Simulation summary

- CuPt-ordered In2PAs: MACE-MPA-0 (machine-learned potential) second-order elastic constant C44 20.63 GPa, polycrystalline Poisson's ratio ν (Hill average) 0.324, empirical Vickers hardness estimate 3.640 GPa, longitudinal sound velocity vl (polycrystalline) 4.321 km/s, transverse sound velocity vt of the polycrystalline aggregate 2.205 km/s, θD from the mean sound velocity 242.0 K
- In5Al3N8 [C2/m], +1% biaxial strain in the (010) plane, other dimensions held: SCAN calculated energy band gap 1.39 eV